DFT results

| Crystal | Symmetry | System | Theory | Remark | Result |
|---|---|---|---|---|---|
| LaPt$_5$ | P6/mmm | -1.6% strain applied along the [1$\bar{1}$00] axis | optB88-vdW | doubtful | DOS within ~0.2 eV of E$_F$ 0.745 states/eV per atom |
| GaAlN2 | P3m1 | - | DFT (PBEsol) | - | ρ$_{calc}$ 4.731 g/cm3; mean nearest-neighbour (NN) spacing 1.910 Å; length of lattice vector a 3.148 Å; cell length c 5.100 Å; average distance from the N site to its 4 nearest neighbors 1.923 Å |
| Ti$_2$PbSnO$_6$ | R$\bar{3}$ | - | DFT (PBE) | - | cell volume per atom 16 Å3/atom |
| Ti$_3$Mo$_3$Al$_2$C$_4$ | P3m1 | (10$\bar{1}$0)-plane biaxial strain: +2% | PET-OMat-S (machine-learned potential) | - | energy relative to the unstrained structure 11.36 meV/atom; ⟨σ$_∥$⟩ (tension positive) 6.949 GPa |